Computed values

HSE06 ΔSCF on r2SCAN geometries predicts that an O atom (of a hydroxyl; neighbours In at 2.11 Å (which has 6 O), In at 2.14 Å (6 O); H at 0.980 Å; 0.98 Å from the defect) at interstitial H (charge +1; as a hydroxyl; nearest metals In at 2.6 Å, Zn at 2.6 Å, In at 2.6 Å, Ga at 2.7 Å and Zn at 2.9 Å) in InGaZnO4 quenched into the amorphous state at 3 K ps⁻¹ (remark: a learned potential made the glass; includes a lasting rearrangement of the glass; without the cell's charged background, about 0.2 eV higher per unit of positive charge) has a ΔEB(O 1s) with respect to the pristine-film O average of 1.06 eV.